First-principles data

| Compound | Symmetry | Method | Result |
|---|---|---|---|
| Ru<sub>4</sub>O<sub>3</sub>F<sub>9</sub> | P1 | r2SCAN meta-GGA | mean Bader basin volume V<sub>Bader</sub> of Ru 11.2 Å3; mean Bader basin volume V<sub>Bader</sub> of O 12.6 Å3; mean Bader basin volume V<sub>Bader</sub> of F 12.3 Å3 |
| Rb2MoO2F4 | Ama2 | r2SCAN meta-GGA | mean Bader basin volume V<sub>Bader</sub> of Rb 24.6 Å3; mean Bader basin volume V<sub>Bader</sub> of Mo 8.6 Å3; mean Bader basin volume V<sub>Bader</sub> of O 16.4 Å3; mean Bader basin volume V<sub>Bader</sub> of F 15.0 Å3 |
| HfCoCuAl | P-3m1 | r2SCAN meta-GGA | mean Bader basin volume V<sub>Bader</sub> of Hf 14.0 Å3; mean Bader basin volume V<sub>Bader</sub> of Co 18.1 Å3; mean Bader basin volume V<sub>Bader</sub> of Cu 17.9 Å3; mean Bader basin volume V<sub>Bader</sub> of Al 8.8 Å3 |
| La2Ag6In | P-3m1 | r2SCAN meta-GGA | mean Bader basin volume V<sub>Bader</sub> of La 23.8 Å3; mean Bader basin volume V<sub>Bader</sub> of Ag 22.1 Å3; mean Bader basin volume V<sub>Bader</sub> of In 24.1 Å3 |
| NpAsTe | P2<sub>1</sub>/m | r2SCAN+rVV10 | mean Bader basin volume V<sub>Bader</sub> of Np 21.2 Å3; mean Bader basin volume V<sub>Bader</sub> of As 23.9 Å3; mean Bader basin volume V<sub>Bader</sub> of Te 33.1 Å3 |
| Sr2PdTiO6 | I4/m | r2SCAN meta-GGA | mean Bader basin volume V<sub>Bader</sub> of Sr 15.4 Å3; mean Bader basin volume V<sub>Bader</sub> of Pd 10.3 Å3; mean Bader basin volume V<sub>Bader</sub> of Ti 6.7 Å3; mean Bader basin volume V<sub>Bader</sub> of O 12.0 Å3 |
| Sc<sub>2</sub>Pd<sub>3</sub>Ga | P-3m1 | r2SCAN meta-GGA | mean Bader basin volume V<sub>Bader</sub> of Sc 10.3 Å3; mean Bader basin volume V<sub>Bader</sub> of Pd 21.3 Å3; mean Bader basin volume V<sub>Bader</sub> of Ga 15.1 Å3 |
| FrRbAs<sub>3</sub> | Fmmm | r2SCAN+rVV10 | mean Bader basin volume V<sub>Bader</sub> of Fr 46.8 Å3; mean Bader basin volume V<sub>Bader</sub> of Rb 29.3 Å3; mean Bader basin volume V<sub>Bader</sub> of As 36.7 Å3 |
| Tl<sub>2</sub>BiPuS<sub>4</sub> | P2/m | r2SCAN+rVV10 | mean Bader basin volume V<sub>Bader</sub> of Tl 29.9 Å3; mean Bader basin volume V<sub>Bader</sub> of Bi 22.1 Å3; mean Bader basin volume V<sub>Bader</sub> of Pu 20.6 Å3; mean Bader basin volume V<sub>Bader</sub> of S 28.1 Å3 |
| C<sub>14</sub>H<sub>10</sub>Br<sub>3</sub>N<sub>5</sub>O<sub>4</sub> | P-1 | r2SCAN+rVV10 | mean Bader basin volume V<sub>Bader</sub> of C 8.8 Å3; mean Bader basin volume V<sub>Bader</sub> of H 3.5 Å3; mean Bader basin volume V<sub>Bader</sub> of O 17.6 Å3; mean Bader basin volume V<sub>Bader</sub> of N 14.4 Å3; mean Bader basin volume V<sub>Bader</sub> of Br 34.3 Å3 |
| K<sub>3</sub>BiPu<sub>2</sub>S<sub>6</sub> | C2/m | r2SCAN+rVV10 | mean Bader basin volume V<sub>Bader</sub> of K 20.9 Å3; mean Bader basin volume V<sub>Bader</sub> of Bi 22.3 Å3; mean Bader basin volume V<sub>Bader</sub> of Pu 20.8 Å3; mean Bader basin volume V<sub>Bader</sub> of S 32.5 Å3 |
| Pd8SnSb2 | C2/m | r2SCAN meta-GGA | mean Bader basin volume V<sub>Bader</sub> of Pd 16.7 Å3; mean Bader basin volume V<sub>Bader</sub> of Sn 16.1 Å3; mean Bader basin volume V<sub>Bader</sub> of Sb 17.4 Å3 |
| Rb<sub>2</sub>NaGaI<sub>4</sub> | P2/m | r2SCAN+rVV10 | mean Bader basin volume V<sub>Bader</sub> of Rb 30.0 Å3; mean Bader basin volume V<sub>Bader</sub> of Na 10.8 Å3; mean Bader basin volume V<sub>Bader</sub> of Ga 25.8 Å3; mean Bader basin volume V<sub>Bader</sub> of I 57.3 Å3 |
| La2FeSi | R3m | r2SCAN+rVV10 | mean Bader basin volume V<sub>Bader</sub> of La 35.1 Å3; mean Bader basin volume V<sub>Bader</sub> of Fe 19.9 Å3; mean Bader basin volume V<sub>Bader</sub> of Si 22.8 Å3 |
| Ca<sub>2</sub>Mg<sub>3</sub>In<sub>5</sub> | Ibam | r2SCAN meta-GGA | mean Bader basin volume V<sub>Bader</sub> of Ca 17.4 Å3; mean Bader basin volume V<sub>Bader</sub> of Mg 9.3 Å3; mean Bader basin volume V<sub>Bader</sub> of In 40.6 Å3 |
| MgPd<sub>4</sub>Ag | Cmmm | r2SCAN meta-GGA | mean Bader basin volume V<sub>Bader</sub> of Mg 5.5 Å3; mean Bader basin volume V<sub>Bader</sub> of Pd 17.4 Å3; mean Bader basin volume V<sub>Bader</sub> of Ag 17.6 Å3 |